gaseous Hf(SH)⁺ (singlet, cation of: (sulfanyl)hafnium) was studied in ωB97X-D3(BJ), where its hafnium–sulfur distance equals 2.292 Å.